The dilute limit of Al doping in MoRu₃ in P6̄m2, hexagonal was studied in r²SCAN (remark: it replaces Ru; with a chemical potential of -0.04 eV for the replaced atom), where its impurity solution energy relative to its pure element equals -1.00 eV.
Within r²SCAN, a dilute Ti dopant on a Ta site in TaN in P6̄2m, hexagonal (remark: with a chemical potential of -1.69 eV for the replaced atom) is found to have an impurity solution energy relative to its pure element of -3.07 eV.
Within r²SCAN, the dilute limit of Cu doping in beta-MnNi (remark: it replaces Ni; with a chemical potential of -0.58 eV for the replaced atom) is found to have an impurity solution energy relative to its pure element of 0.01 eV.
Within r²SCAN, the dilute limit of Co doping in anti-ThCr2Si2-type Gd₂BiO₂ (remark: it replaces Bi; with a chemical potential of -1.4 eV for the replaced atom) is found to have an impurity solution energy relative to its pure element of 1.56 eV.
The dilute limit of Sn doping in type-I clathrate Ba₄Si₂₃ was studied in r²SCAN (remark: it replaces Ba; with a chemical potential of -1.37 eV for the replaced atom), where its impurity solution energy relative to its pure element equals -0.78 eV.
The dilute limit of Ba doping in B2 RuSi was studied in r²SCAN (remark: it replaces Si; with a chemical potential of -1.3 eV for the replaced atom), where its impurity solution energy relative to its pure element equals 4.94 eV.
A dilute Sn solute in B20 FeGe in P213 was studied in r²SCAN (remark: it replaces Ge; with a chemical potential of 0.0 eV for the replaced atom), where its impurity solution energy relative to its pure element equals 0.81 eV.
Within r²SCAN, the dilute limit of Cr doping in Mo₅Ge₃ in I4/mcm, tetragonal (remark: it replaces Mo; with a chemical potential of -0.16 eV for the replaced atom) is found to have an impurity solution energy relative to its pure element of 0.00 eV.
Within r²SCAN, the dilute limit of Mn doping in Zr₂Ga₃ in Fdd2, orthorhombic (remark: it replaces Ga; with a chemical potential of -0.53 eV for the replaced atom) is found to have an impurity solution energy relative to its pure element of 0.25 eV.
The dilute limit of Mg doping in SrPdSn₃ in I4mm, tetragonal was studied in r²SCAN (remark: it replaces Sn; with a chemical potential of -0.09 eV for the replaced atom), where its impurity solution energy relative to its pure element equals -0.20 eV.
Within r²SCAN, the dilute limit of Ta doping in SrRuO₃ in R3̄c, rhombohedral (remark: it replaces Ru; with a chemical potential of -1.2 eV for the replaced atom) is found to have an impurity solution energy relative to its pure element of -8.39 eV.
A dilute C solute on Si's site in BaNi2Si in Pmmn was studied in r²SCAN (remark: with a chemical potential of -1.82 eV for the replaced atom), where its impurity solution energy relative to its pure element equals 1.70 eV.
The dilute limit of La doping in Ti₃SiN₂ in P6₃/mmc, hexagonal was studied in r²SCAN (remark: it replaces Ti; with a chemical potential of -1.54 eV for the replaced atom), where its impurity solution energy relative to its pure element equals 1.96 eV.
Within r²SCAN, the dilute limit of Ir doping in Mn₃Sn₂ in Pnma, orthorhombic (remark: it replaces Mn; with a chemical potential of -0.1 eV for the replaced atom) is found to have an impurity solution energy relative to its pure element of -0.89 eV.
Within r2SCAN+rVV10, the dilute limit of Ga doping in 1T'-MoTe₂ (remark: it replaces Te; with a chemical potential of -0.29 eV for the replaced atom) is found to have an impurity solution energy relative to its pure element of 0.61 eV.
The dilute limit of Sn doping in Cu₃SbSe₄ in I4̄2m, tetragonal was studied in r²SCAN (remark: it replaces Sb; with a chemical potential of -0.5 eV for the replaced atom), where its impurity solution energy relative to its pure element equals -1.46 eV.
Within r²SCAN, the dilute limit of As doping in Hf₂Ag in I4/mmm, tetragonal (remark: it replaces Ag; with a chemical potential of -0.32 eV for the replaced atom) is found to have an impurity solution energy relative to its pure element of -1.55 eV.
Within r²SCAN, the dilute limit of Si doping in Ca₂Pd₅Cu₂In in P4/mbm, tetragonal (remark: it replaces Cu; with a chemical potential of -0.03 eV for the replaced atom) is found to have an impurity solution energy relative to its pure element of -1.32 eV.
The dilute limit of As doping in V₅Ge₃ in I4/mcm, tetragonal was studied in r²SCAN (remark: it replaces Ge; with a chemical potential of -0.61 eV for the replaced atom), where its impurity solution energy relative to its pure element equals -1.04 eV.
The dilute limit of Mn doping in SrCuBi in P6₃/mmc, hexagonal was studied in r2SCAN+rVV10 (remark: it replaces Cu; with a chemical potential of 0.0 eV for the replaced atom), where its impurity solution energy relative to its pure element equals 0.87 eV.
Within r²SCAN, the dilute limit of Nb doping in Cr₂AlC MAX phase in P6₃/mmc, hexagonal (remark: it replaces Cr; with a chemical potential of -0.06 eV for the replaced atom) is found to have an impurity solution energy relative to its pure element of -0.31 eV.
Within r²SCAN, the dilute limit of Zn doping in CoCu₂Al₇ in P4/mnc, tetragonal (remark: it replaces Al; with a chemical potential of -0.07 eV for the replaced atom) is found to have an impurity solution energy relative to its pure element of 0.10 eV.
Within r²SCAN, the dilute limit of Zr doping in MnCoGe in P3m1, trigonal (remark: it replaces Mn; with a chemical potential of -0.31 eV for the replaced atom) is found to have an impurity solution energy relative to its pure element of -0.86 eV.
A dilute O dopant on a C site in B1 TiC was studied in r²SCAN (remark: with a chemical potential of -0.93 eV for the replaced atom), where its impurity solution energy relative to its pure element equals -5.59 eV.